First-principles data

Calculations on the reaction O-H* + TiCp(NMe2)3 → O-Ti(C5H5)(NMe2)2* + HNMe2 (first ligand exchange) on low-cristobalite SiO2(101) carrying 4.9 single (Q³) SiOH groups per 100 Å² (cell area 1.63 nm²) with RPBE//r2SCAN+rVV10 (remark: r2SCAN+rVV10 missed its lab check on barriers; a barrierless path may exist; a higher saddle may lie on the way; includes a rearrangement after desorption; the saddle covers only a later part of the step) yield an overall ΔE‡ including the desorption step (greatest rise from any state to any that follows it) of 0.66 eV.
Calculations on inward diffusion of B at the Al-terminated γ-TiAl(110) surface (indices of the four-atom cell, 1.5 B atoms/nm², from its most stable site on the surface to that up to 2.15 Å deep) with RPBE on rescaled rev-vdW-DF2 geometries (remark: not checked against measurements) yield an overall energy barrier without zero-point correction of 1.07 eV.
With HSE06-D3(BJ)//r2SCAN+rVV10, we obtain for the reaction O-H* + ZrCp(NMe2)3 → O-Zr(C5H5)(NMe2)2* + HNMe2 (first ligand exchange) on m-ZrO2(-111) carrying 2.3 terminal OH/nm², 2.3 bridging OH/nm² and 2.3 H2O/nm² (1.33 nm² supercell) (remark: r2SCAN+rVV10 missed its lab check on barriers; a lower path may exist; includes a rearrangement after desorption) an Ea,overall incl. desorption (largest energy increase from any state to a later one) of 0.20 eV.
With r2SCAN+rVV10, we obtain for the ligand transfer F* + B(OCH3)3 → OCH3* + BF(OCH3)2, which hands OCH3 to a top Hf atom (originally bonded to 5 F and 3 O) on fluorinated m-HfO2(-111) with 18.3 F/nm² (1.31 nm² supercell) (remark: this method missed its lab check on barriers; a higher saddle may lie on the way; other bonds change too; the barrier may be largely the molecule's release from another site; the product has a lower form; the starting site has a lower form; the surface is metastable, as it has a lower form) an Ea,overall (largest rise from any state to a later one, incl. desorption) of 1.06 eV.
With rev-vdW-DF2, we obtain for outward diffusion of N at the Cu(110) surface (1.8 N atoms/nm², from its most stable site 2.15 to 4.3 Å deep to that up to 2.15 Å deep) (remark: this method missed its lab check; a whole plane shifted sideways, so it may depend on the slab's size) an overall energy barrier without zero-point correction of 0.68 eV, a zero-point vibrational energy (ZPVE) correction to the barrier height of -0.03 eV and an attempt frequency at 300 °C of 1.1e+13 s⁻¹.
With HSE06-D3(BJ)//r2SCAN+rVV10, we obtain for the etch step (*C)3Si• + XeF2(g) → (*C)3SiF + XeF(g) (the dangling bond taking F from XeF2) on 4H-SiC(0001), with one H on each top Si atom (0.98 nm² cell) (remark: this method missed its lab check on barriers; no saddle was found; on the hexagonally stacked one of this polytype's two terraces; semilocal DFT tends to lower or remove radicals' barriers) an effective activation energy Ea,eff (largest rise from any state to any subsequent state, desorption included) of 0.19 eV.
Calculations on inward diffusion of F at the Si-terminated NiSi2(111) surface (the most weakly bound atom of an adsorbed layer of 9.8 F atoms/nm² (5 per cell), with the others left on the surface, from its most stable site on the surface to that up to 2.58 Å deep) with r2SCAN+rVV10 on rescaled rev-vdW-DF2 geometries (remark: not checked against measurements; metastable, as a structure with another adatom moved lies lower; a lower minimum on the outer side makes the barrier from there higher; the saddle leads to a state with another adatom moved) yield an overall energy barrier without zero-point correction of 2.56 eV.